According to r2SCAN meta-GGA, the (11-22) twin boundary in WC-type TaN with interstitial O (1 solute atom per 0.84 nm²) (remark: not checked against measurements) has an energy of the solute at its most stable segregation site minus that at an interstitial site in bulk TaN of -3.88 eV.
At the r2SCAN meta-GGA level, an O atom (bonded to 3 In and 1 Zn; 3.81 Å from the defect) at an O vacancy with one H 3.5 Å away (charge -1; as H on metal; the missing O was bonded to 1 Ga and 3 Zn; the metals nearest to the vacant site are Zn at 1.5 Å, Ga at 1.7 Å, Zn at 2.0 Å, In at 3.3 Å and Ga at 3.5 Å) in amorphous In-Ga-Zn-O (In:Ga:Zn = 3:2:1) (remark: not checked against measurements; a learned potential made the glass; metals trap two of the electrons, and in HSE06 such forms are almost never as stable as charge +1; without the cell's charged background, about 0.2 eV higher per unit of positive charge; with the core hole its sign may differ) shows an initial-state contribution to the O 1s binding energy shift from the average over O atoms in the defect-free film of -0.47 eV and an initial-state O 1s core-level binding energy shift relative to the same atom in the defect-free structure of -0.14 eV.